formula	space group	method	result	experiment
Ca2BiInO6	No. 14	HSE	calculated smallest direct band-gap energy E_g,dir 2.58 eV; bandgap calculated with spin–orbit coupling (SOC) 2.58 eV; calculated smallest direct gap including spin–orbit coupling (SOC) 2.58 eV	-
RbNa2LaBr6	No. 146	HSE	calculated smallest direct band-gap energy E_g,dir 5.75 eV; bandgap calculated with spin–orbit coupling (SOC) 5.59 eV; calculated smallest direct gap including spin–orbit coupling (SOC) 5.63 eV	-
AlF3	Cmcm	GW (G0W0@r2SCAN)	calculated smallest direct band-gap energy E_g,dir 13.64 eV; Z_VBM 0.85; Z_CBM 0.91	AlF3 (R-3c): band gap 11.0 eV (approximate value)
NaCuSnO3	Pnma	r²SCAN	calculated smallest direct band-gap energy E_g,dir 1.27 eV; bandgap calculated with spin–orbit coupling (SOC) 0.85 eV	-